DFT results

amorphous In-Zn oxide (In:Zn = 5:1), 13 O atoms (those within 4 Å of the defect) at an O vacancy (charge +2; the missing O was bonded to 4 In; nearest metals In at 2.3 Å, In at 2.7 Å, In at 2.7 Å, In at 2.9 Å and In at 3.5 Å)
functional: r²SCAN
remark: not checked against measurements; a learned potential made the glass; includes a lasting rearrangement of the glass; without the cell's charged background, about 0.2 eV higher per unit of positive charge
average initial-state O 1s BE shift vs. the same atoms in the defect-free cell: 0.00 eV